formula & system & theory & remark & energy to split into adsorbed clusters of 4 and 2 atoms [eV] \\
\hline
In_6 cluster on low-cristobalite SiO$_2$(101) with 4.9 single silanol groups per square nanometre & lowest form found, unreacted with the surface & HSE06+D3(BJ)//r2SCAN+rVV10 & the same calculation in r2SCAN+rVV10 missed its lab check; a larger cell may hold a lower, longer shape & 1.84 \\
cluster of 6 Pt atoms on Ag(111) & lowest form found, unreacted with the surface & r2SCAN+rVV10 & this method missed its lab check; rests on an intact structure that is metastable against reacting with the surface & 2.39 \\